First-principles data

r2SCAN+rVV10 run on free-standing (111) slab of monoclinic (P21/c) ZrO2 with 6 cation layers, clean, 1 Si-for-Zr substitution per surface cell of 49 Å², dopants in the second cation layer (remark: not checked against measurements) finished: ⟨ECoN⟩ of Si = 4.0, average bond length d_avg at the Si site = 1.653 Å, average Bader charge of Si = 3.20 e, mean bond-vector change far from the dopant atoms = 0.04 Å